Computed values

According to ωB97X-D3(BJ), the product complex of the gas-phase ligand exchange PtCl2(CO)2 + Al(N(CH3)2)3 → Pt(N(CH3)2)Cl(CO)2 + Al(N(CH3)2)2Cl (singlet) has a d(Pt–Cl) for the bond broken by the reaction of 3.98 Å, a MBO(Pt–Cl) for the bond broken during the reaction of 0.00, a d(Al–N) for the bond broken by the reaction of 4.14 Å, a MBO(Al–N) for the bond broken during the reaction of 0.00, a r_Pt–N (bond formed during the reaction) of 2.01 Å and a Pt-N MBO (bond formed on reaction) of 0.70.